When intermetallic Hf5Zr4 [P6_3/mcm] is calculated with r2SCAN, harmonic, the lowest optical phonon at Γ (negative if imaginary) by r2SCAN is 74 cm⁻¹, the highest phonon at Γ without the LO shift by r2SCAN is 194 cm⁻¹, the lowest phonon among the waves that double the cell (negative if imaginary) by r2SCAN is 47 cm⁻¹, the most imaginary phonon (negative, or 0 if there is none) by r2SCAN is 0 cm⁻¹, the top of the phonon spectrum by r2SCAN is 196 cm⁻¹ and the mean phonon frequency by r2SCAN is 121 cm⁻¹.